formula	space group	case	theory	isotropic ¹³C hyperfine coupling constant [MHz]	dipolar ¹³C hyperfine coupling constant T (A∥ = a_iso + 2T) [MHz]	spin density integrated over the atom's Voronoi cell [electrons]
4H-silicon carbide	P63mc	O_C–V_C, 4H polytype, charge -1, spin 1/2, on the hexagonal site of C and the quasi-cubic site of C, about Cs symmetry, nucleus: C with 4 Si at 1.86 to 1.93 Å, 3.91 Å from the atom with the most spin	PBEsol on HSE06 geometries	16.4	-0.15	0.004